Simulation summary

hexagonal Mg<sub>3</sub>La<sub>3</sub>PdAu<sub>2</sub>(10-10) surface (P-62m), film 6.7 angstroms in thickness by HSE06 -> density of states within about 0.2 eV of the Fermi energy 0.588 states/eV per atom
Al2PAs (I-42d), (110) surface, 9.8 Å film by r2SCAN -> EA 4.51 eV